Calculated properties

Crystal	Space group	System	Functional	Remark	Mean electron effective mass [m_e]	experiment
ZnCdSSe	Pm	-2% uniaxial strain along [010]	GLLB-SC	-	0.14	-
Li2TaSbO6	R3	-	LDA	-	0.71	-
ScInO<sub>3</sub>	#161	9 GPa	PBEsol	-	0.40	-
alpha-tungsten trioxide	#129	under biaxial strain of -1% in the (001) plane	PBE	doubtful	0.25	unstrained WO3 (P21/c): electron mass = 0.9 m_e (298 K, approximate value)
rutile manganese(II) fluoride	#136	using the FeF<sub>2</sub> cell parameters	PBE	-	0.60	-
Sr<sub>3</sub>Hf<sub>2</sub>SnO<sub>9</sub>	#123	-	GLLB-SC	-	0.50	-
MgZn6O7	Imm2	+2% biaxial strain in the (001) plane	PBE+D3(BJ)	-	0.18	-
Ba4ZrSnO8	C2/m	-	WC	-	0.47	-